Simulation summary

Rh2MgY2 [C2/c]
functional: r2SCAN
EFG tensor eigenvalue V_zz for Y: 5.30 ×10²¹ V/m²
EFG asymmetry (Y): 0.77
EFG tensor eigenvalue V_zz for Mg: -2.29 ×10²¹ V/m²
EFG asymmetry (Mg): 0.25
absolute value of eQV_zz/h at the magnesium nucleus: 11.0 MHz
highest ν_NQR(Mg): 3.26 MHz

V5CaO7 [P21/m]
functional: r²SCAN+U
electron effective mass m*: 3.00 m₀

Sr3Te2S [P-3m1]
functional: r²SCAN+rVV10
cell volume per atom: 33.5 A^3/atom

Ti3AlN [C2/m]
functional: r2SCAN
interband contribution to ε_2 at 0.5 eV: 67
interband contribution to ε_2 at 0.75 eV: 45
interband contribution to ε_2 at 1 eV: 35
interband contribution to ε_2 at 1.25 eV: 29
interband contribution to ε_2 at 1.5 eV: 26
interband contribution to ε_2 at 2 eV: 20

FeNi2Na2O6 [C2/m]
functional: HSE06
maximum absolute local magnetic moment on Fe (atomic-sphere integration): 3.27 Bohr magnetons
maximum absolute local magnetic moment on Ni (atomic-sphere integration): 0.90 Bohr magnetons
maximum absolute local magnetic moment on O (atomic-sphere integration): 0.16 Bohr magnetons

NiPr2O4 [I4/mmm]
functional: r²SCAN+U
B_0: 167 GPa

VNiMg14O16 [P4/mmm]
functional: r²SCAN+U
stiffness matrix element C11: 325 GPa
stiffness matrix element C12: 94.5 GPa
stiffness matrix element C13: 93.3 GPa
stiffness matrix element C33: 325 GPa
stiffness matrix element C44: 144 GPa
stiffness matrix element C66: 144 GPa

Fr3FeH6 [Fm-3m]
functional: r2SCAN
shortest Fe–H distance: 1.62 Å
shortest Fr–H distance: 2.98 Å